Computed values

the calcium iron boride CaFe2B2 (I4/mmm, tetragonal) (at a pressure of 2 GPa) was studied in GGA-PBEsol, where its net magnetic moment μ equals 0.32 μB per atom. TiTaCo3Ir intermetallic (R3m, rhombohedral) was studied in LDA, where its net magnetic moment μ equals 0.37 μB per atom.